Simulation summary

r2SCAN+rVV10 gives Fe5AgSe2 [P4/mmm] a density of 6.21 g/cm³, an energy above competing phases of 271 meV/atom, a cohesive energy of 4.07 eV/atom and a states at Fermi level of 0.78 per eV per atom.
r²SCAN predicts that BaCoN [Pnma, no. 62] has a density of 5.62 g/cm³, an energy above competing phases of -71 meV/atom and a cohesive energy of 4.40 eV/atom.
r²SCAN predicts that Y₂MgCo₅Ni₄ [Cm, no. 8] has a density of 7.30 g/cm³, an energy above competing phases of 51 meV/atom, a cohesive energy of 4.51 eV/atom and a states at Fermi level of 0.83 per eV per atom.
r²SCAN gives Sc₂MoFe₃ [R3̄m, no. 166] a density of 6.35 g/cm³, an energy above competing phases of 58 meV/atom, a cohesive energy of 4.68 eV/atom and a states at Fermi level of 0.83 per eV per atom.
r²SCAN gives Ni₃Pd₅ [P4/mmm, no. 123] a density of 10.93 g/cm³, an energy above competing phases of 18 meV/atom, a cohesive energy of 4.31 eV/atom and a states at Fermi level of 1.01 per eV per atom.
r²SCAN predicts that Li7O3 [Pmmn] has a density of 1.68 g/cm³, a cohesive energy of 3.72 eV/atom and a states at Fermi level of 0.049 per eV per atom.
r²SCAN gives LiMgAlIrO₆ [C2, no. 5] a density of 5.26 g/cm³, an energy above competing phases of 152 meV/atom and a cohesive energy of 5.05 eV/atom.
r2SCAN+U+rVV10 predicts that CoWO₃(SeO₄) [Pbcm, no. 57] has a density of 5.64 g/cm³ and an energy above competing phases of 66 meV/atom.
r2SCAN+rVV10 gives β-nickel(II) sulfide a density of 5.52 g/cm³, a cohesive energy of 4.47 eV/atom and a states at Fermi level of 0.406 per eV per atom. In the lab, it shows a density of 5.5 g/cm³ (millerite, given as specific gravity) and a cohesive energy of 4.12 eV per atom (millerite).
r²SCAN gives SrCuAsF₇ [Pc, no. 7] a density of 4.28 g/cm³, an energy above competing phases of 25 meV/atom and a cohesive energy of 4.19 eV/atom.
r²SCAN gives K₂ReCl₂F₄ [Cmc2₁, no. 36] a density of 3.42 g/cm³, an energy above competing phases of 22 meV/atom and a cohesive energy of 4.06 eV/atom.
r²SCAN gives U₂IrZn₃ [R3̄m, no. 166] a density of 13.47 g/cm³, an energy above competing phases of 72 meV/atom, a cohesive energy of 4.03 eV/atom and a states at Fermi level of 0.74 per eV per atom.